DFT results

hybrid DFT (HSE06) predicts that LaAg2Pb2 (I4/mmm) (remark: doubtful: it includes the strain energy of another functional's geometry) has a formation energy from the elements of -0.32 eV per atom.
hybrid DFT (HSE06) predicts that the Rh-Cu-Al compound Rh$_{4}$CuAl$_{5}$ (P4/mmm) (remark: doubtful: it includes the strain energy of another functional's geometry) has a formation energy from the elements of -1.14 eV per atom.
DFT-PBEsol gives the barium lead silicide Ba$_{3}$Pb$_{2}$Si$_{2}$ (Immm) a formation energy from the elements of -0.46 eV per atom.
hybrid DFT (HSE06) predicts that the Ti-Pt-Al compound TiPt$_{2}$Al (P4/mmm) has a formation energy from the elements of -1.10 eV per atom.
revTPSS predicts that the molybdenum cobalt silicide MoCoSi (F$\bar{4}$3m) (remark: doubtful: it includes the strain energy of another functional's geometry) has a formation energy from the elements of -0.18 eV per atom.
PET-MAD-S 1.6 (machine-learned potential) gives Li2CuTaS4 (Pc) a formation energy from the elements of -1.16 eV per atom.
BLYP gives the gold silver silicide Au$_{8}$AgSi$_{2}$ (C2/m) (remark: doubtful: it includes the strain energy of another functional's geometry) a formation energy from the elements of 0.23 eV per atom.
DFT-PBEsol predicts that the mercury cadmium selenide HgCd$_{4}$Se$_{5}$ (I$\bar{4}$) has a formation energy from the elements of -0.49 eV per atom.
PET-OMat-S (machine-learned potential) gives Al$_{2}$CoMnPt$_{2}$Ti$_{2}$ (P$\bar{4}$m2) a formation energy from the elements of -0.75 eV per atom.
DFT (r2SCAN) predicts that IO$_{6}$PtRb (P312) has a formation energy from the elements of -0.86 eV per atom.
DFT (r2SCAN) gives Ge$_{2}$Ni$_{2}$Si$_{2}$Ti$_{5}$ (P3m1) a formation energy from the elements of -0.34 eV per atom.
DFT-PBEsol gives the Rh-Ni-Cu compound RhNi$_{6}$Cu$_{5}$ (Immm) a formation energy from the elements of 0.05 eV per atom.